Simulation summary

A (211)-oriented surface of tetragonal MnCoGe₄ (space group I4/m, tetragonal) was studied in r2SCAN, where its specific surface energy equals 0.88 J m⁻².

Within r2SCAN, the (112) surface of Tl3HgBr5 (space group I4/mcm) is found to have a specific surface energy of 0.13 J m⁻².

A (11-1)-oriented surface of monoclinic AlSb₁₅Br₄₈ (space group Cm, monoclinic) was studied in r2SCAN+rVV10, where its specific surface energy equals 0.17 J m⁻².

Within r2SCAN+rVV10, a (100)-oriented surface of cubic TiTc₂Sb (space group Fm-3m, cubic) is found to have a specific surface energy of 2.61 J m⁻².

Within r2SCAN+rVV10, a (001)-oriented surface of orthorhombic Y₃CuGe₂ (space group Pnma, orthorhombic) is found to have a specific surface energy of 1.46 J m⁻².

Within r2SCAN+rVV10, a (111)-oriented surface of tetragonal ZrB₄ (space group P4/mbm, tetragonal) is found to have a specific surface energy of 1.63 J m⁻².

Within r2SCAN, a (10-1)-oriented surface of monoclinic Zn₇BeTe₈O₃₂ (space group C2, monoclinic) is found to have a specific surface energy of 1.33 J m⁻².

A (100)-oriented surface of monoclinic Er₂Zr₃Sn₄ (space group P2₁/c, monoclinic) was studied in r2SCAN, where its specific surface energy equals 1.22 J m⁻².

A (11-20)-oriented surface of hexagonal YPt₂Sn (space group P6₃/mmc, hexagonal) was studied in r2SCAN+rVV10, where its specific surface energy equals 1.59 J m⁻².

Within r2SCAN, the (111) surface of Y2CuS (space group Cmcm) is found to have a specific surface energy of 0.97 J m⁻².

A (20-21)-oriented surface of trigonal SbTe₂ (space group P-3m1, trigonal) was studied in rev-vdW-DF2, where its specific surface energy equals 0.37 J m⁻².

A (10-13)-oriented surface of trigonal Sr₅Ta₄O₁₅ (space group P-3m1, trigonal) was studied in r2SCAN, where its specific surface energy equals 1.13 J m⁻².

Within r2SCAN, a (110)-oriented surface of orthorhombic PbB₄O₇ (space group Pmn2₁, orthorhombic) is found to have a specific surface energy of 0.83 J m⁻².

Within r2SCAN+D4, a (01-15)-oriented surface of α-GeTe (space group R3m, rhombohedral) is found to have a specific surface energy of 0.34 J m⁻².

A (10-10)-oriented surface of hexagonal PdBi (space group P6₃/mmc, hexagonal) was studied in r2SCAN, where its specific surface energy equals 0.71 J m⁻².

A (100)-oriented surface of tetragonal La₂ScSi₂ (space group P4/mbm, tetragonal) was studied in r2SCAN+rVV10, where its specific surface energy equals 1.30 J m⁻².

Within r2SCAN, a (20-1)-oriented surface of monoclinic BeGeAsP (space group Cc, monoclinic) is found to have a specific surface energy of 1.02 J m⁻².

Within r2SCAN, a (211)-oriented surface of cubic Nb₂TcOs (space group Fm-3m, cubic) is found to have a specific surface energy of 2.77 J m⁻².

A (01-18)-oriented surface of rhombohedral SrGa₂O(BO₃)₂ (space group R-3c, rhombohedral) was studied in r2SCAN, where its specific surface energy equals 0.72 J m⁻².

Within r2SCAN, a (111)-oriented surface of triclinic ordered BaW₀.₈₇₅Mo₀.₁₂₅N₃ (space group P1, triclinic) is found to have a specific surface energy of 0.65 J m⁻².

Within r2SCAN+U, the (100) surface of rutile SnO2 (space group P42/mnm) is found to have a specific surface energy of 1.46 J m⁻².

Within r2SCAN, a (100)-oriented surface of monoclinic ordered Sn₀.₂₅Ge₂.₇₅N₄ (space group Pm, monoclinic) is found to have a specific surface energy of 1.64 J m⁻².

A (-111)-oriented surface of triclinic LiAg₇Ga₈O₁₆ (space group P1, triclinic) was studied in r2SCAN (remark: may be polar), where its specific surface energy equals 0.94 J m⁻².

Within r2SCAN+rVV10, a (211)-oriented surface of tetragonal AgCuCdSnSe₄ (space group I-4, tetragonal) is found to have a specific surface energy of 0.58 J m⁻².

Within r2SCAN+rVV10, a (10-1)-oriented surface of monoclinic FeSn₁₆(BF₄)₇F₂₈ (space group Cm, monoclinic) is found to have a specific surface energy of 0.18 J m⁻².

Within r2SCAN, the (112) surface of PtGa (space group P4/mmm) (remark: perhaps lowered by a distortion) is found to have a specific surface energy of 0.49 J m⁻².

Within r2SCAN, a (101)-oriented surface of orthorhombic Pb₇In₁₆TiO₄₀ (space group Fmm2, orthorhombic) is found to have a specific surface energy of 0.77 J m⁻².

The (110) surface of CoGa3(NO2)4(NO3)16 (space group C2) (no spin) was studied in r2SCAN+rVV10 (remark: may be polar), where its specific surface energy equals 0.25 J m⁻².

Within r2SCAN, the (11-21) surface of ScPtIn (space group P-62m) (another cut) is found to have a specific surface energy of 1.30 J m⁻².

A (010)-oriented surface of orthorhombic ZrTi₂Ge (space group Cmcm, orthorhombic) was studied in r2SCAN+rVV10, where its specific surface energy equals 1.98 J m⁻².

A (100)-oriented surface of orthorhombic Nb₅Ge (space group Cmmm, orthorhombic) was studied in LDA, where its specific surface energy equals 2.36 J m⁻².

Within r2SCAN, the (011) surface of Ag2CdSiTe4 (space group Pc) is found to have a specific surface energy of 0.19 J m⁻².